Calculated properties

[r2SCAN] Co₇Sc₄Si₆ (Im3̄m): nearest neighbours (Co–Si) = 2.34 Å, nearest neighbours (Sc–Co) = 2.71 Å
[r2SCAN] Ni₂FeMo (I4̄m2): magnetisation = 0.25 T, spin polarisation at Fermi level = -48 %
[r2SCAN] IrNiYGe₂ (P4/nmm): shear modulus = 76.3 GPa, Young's modulus = 197 GPa, Poisson ratio = 0.29, density = 9.76 g/cm³, hydrostatic bulk modulus = 154 GPa, universal anisotropy index = 0.04
[r²SCAN+U] Sr2TaWO6 (Fm-3m): quadrupole coupling size (O) = 1.41 MHz, highest NQR line (O) = 0.422 MHz
[r2SCAN] CuNi₃Ca₄ (Pmm2): elastic constant (C44) = 27.5 GPa, elastic constant (C55) = 26.4 GPa, elastic constant (C66) = 24.7 GPa
[HSE06] Zr₂ON₂ (P1): calculated least direct gap = 3.00 eV, calculated band gap with spin-orbit coupling = 2.95 eV
[r²SCAN + spin-orbit coupling] C₂₈H₃₄N₄O₂ (P1̄): r2SCAN gap with the coupling = 1.87 eV
[r²SCAN+rVV10] tellurium(VI) oxide (C2/m): field gradient Vzz (Te) = 5.82 ×10²¹ V/m², field gradient's asymmetry (Te) = 0.09